First-principles data

We ran HSE06 on rhombohedral Pb4SnSe5 [R-3m, rhombohedral] and found that its unit-cell parameter a is 4.342 angstrom, its unit-cell parameter c is 53.20 angstrom, its crystal density is 7.699 g/cm^3 and its mean NN distance is 3.064 angstrom.